DFT results

- C4Hf3V in I4/mmm: BEEF-vdW density of states within about 0.2 eV of the Fermi level 0.369 states/eV per atom
- Co2Pb3Sn in Fmm2: HSE (remark: doubtful: the cell and its end members may not have kept one structure) energy of mixing from CoSn2 and CoPb2 in the I4/mcm structure 21.45 meV/atom
- CuGaNi in Amm2: r²SCAN theoretical band gap 0.00 eV
- Ge3Se2Sn3Te4 in Cm, at 3 gigapascals: PBE0 theoretical smallest direct gap 0.802 eV
- Pd4Sb4Zr3 in I-42m: GGA-PBEsol electron effective mass 0.50 electron masses
- CuIr2Zn4 in Cmmm: r²SCAN phonon-limited resistivity at 300 K 6.2 μΩ cm
- GaHg2NaS4 in I-42m, cell parameters taken from AgHg2GaS4: r²SCAN0+SOC theoretical band gap 2.82 eV
- AgIn2 in P4/nmm: DFT-LDA (remark: doubtful: it includes the strain energy of another functional's geometry) formation energy 0.02 eV per atom
- Bi2O6Sr in P-31m: HSE theoretical band gap 2.87 eV; vs measured: optical gap = 2.0 eV (diffuse reflectance)
- W2SiGe3 in C2: DFT-LDA density of states within about 0.2 eV of the Fermi level 0.427 states/eV per atom
- B11 TiAg in P4/nmm, +2.4% uniaxial strain along [110]: HSE (remark: without LO-TO splitting) highest zone-center phonon 316 cm⁻¹
- CsIO6Sr2 in R-3: HSE06+BSE binding energy of the lowest direct exciton 1.840 eV, refractive index at 589 nm with excitons 1.841
- MgO in P3m1: GGA-PBEsol lowest optical phonon at the zone centre (negative if imaginary) 84.08 cm⁻¹, mean electronic relative permittivity 3.081, long-wavelength refractive index (mean over directions) 1.755, birefringence (extraordinary less ordinary index) 0.016; vs measured: MgO (Fm-3m): electronic permittivity = 2.944 (single crystal, 300 K), refractive index = 1.74 (mean index)
- HgPb6Se7 in I4/mmm: GGA-PBEsol (remark: without LO-TO splitting) highest zone-center phonon 171 cm⁻¹
- BeC2 in P4_2/mnm: r²SCAN+rVV10 volume 9.6 Å³ per atom
- Ba2TcH7 in Cm, +2.25% shear strain between [001] and [010]: HSE (remark: without LO-TO splitting) highest zone-center phonon 1953 cm⁻¹
- CuMoNiTi3 in I4/mmm: EAM (force field) lowest optical phonon at the zone centre (negative if imaginary) 80.76 cm⁻¹
- AsCaMgPSr in Cmc2_1: r²SCAN shear modulus (Hill average) 33.21 GPa, Young's modulus (Hill average) 80.72 GPa, Poisson's ratio (Hill average) 0.215, longitudinal speed of sound in a polycrystal 5.235 km/s, transverse speed of sound in a polycrystal 3.153 km/s
- BrCs2HfI5 in I4mm: GGA-PBEsol formation energy -1.53 eV per atom
- ScAuO2 in P63/mmc: GGA-PBEsol (remark: doubtful) electron effective mass 0.62 electron masses
- AgCd2Cl2F4Tl in I4mm, at 1 gigapascals: HSE (remark: doubtful: it relaxed to a cell whose proportions differ from the given one's by over 8%; without LO-TO splitting) highest zone-center phonon 451 cm⁻¹
- Ga2Al2N3P in Cmm2: r²SCAN electron effective mass 0.25 electron masses
- NaNiO2 in P2_1/c, +1.5% [100]/[010] shear strain: r²SCAN magnetic moment 0.25 μB per atom
- Al4NiPdY2 in Amm2, cell parameters taken from Y2PdAuAl4: r²SCAN electron-phonon coupling constant λ 0.407, electrons' mean free path at 300 K 5.876 nm
- Sr2OPo in P4/nmm, +1.5% shear strain between [001] and [110]: RS-DDH theoretical smallest direct gap 2.956 eV
- LaPdIn2Si in Imm2: HSEsol volume 21.4 Å³ per atom
- H6IrLa in R-3m, +1.2% (11-20) biaxial strain: r²SCAN lattice constant a 4.709 Å, lattice constant c 12.06 Å, density 7.320 g/cm³, mean distance to the nearest neighbour 1.770 Å, shortest distance from H to its first shell of neighbours 1.655 Å, longest distance from H to its first shell of neighbours 1.655 Å
- VP in I41md, on the lattice of WP: r²SCAN mean distance to the nearest neighbour 2.457 Å, mean distance from the V site to its 6 nearest neighbours 2.460 Å
- AlAsCdSe in R3m: SevenNet-0+D3(BJ) (machine-learned potential) volume 25.0 Å³ per atom
- AsCuV in P4/nmm: N12 elastic Debye temperature 289.2 K
- C3Hf2Ti2 in I4/mmm: r²SCAN+SOC formation energy -0.89 eV per atom
- Na2Ga2S3Se in C2: GGA-PBEsol transverse speed of sound in a polycrystal 1.818 km/s, elastic Debye temperature 213.2 K